Si-substituted 2H-WS2 (P63/mmc, 2.08% of S replaced, N_Si = 7.7×10²⁰ cm⁻³), bulk layered material, dopants in the neutral charge state, periodically repeated, pristine-host r2SCAN+rVV10 cell parameters, 3m point symmetry at the dopant site by r2SCAN+rVV10 (remark: not checked against measurements) => mean nearest-neighbour distance of silicon 2.423 angstrom, displacement of the Si atom from its ideal lattice site 0.01 angstrom, ⟨dNN⟩ of the replaced atom in the pure host 2.409 angstrom